| formula | space group | system | functional | remark | CBM depth below vacuum [eV] |
|---|---|---|---|---|---|
| SrCa2Te3 (strontium calcium telluride) | Immm, orthorhombic | (001)-oriented surface, 13.6 Å film | DFT (LDA) | - | 3.44 |
| Li2TeI6 | - | atomically thin sheet | DFT (PBEsol) | - | 4.23 |
| SbBO3 | P-1, triclinic | atomically thin sheet, 4 layers | HSE06+D3(BJ) | - | 2.28 |
| InGaTe2 (indium gallium telluride) | P-3m1, trigonal | atomically thin sheet, 1 layer | optB88-vdW | doubtful | 4.20 |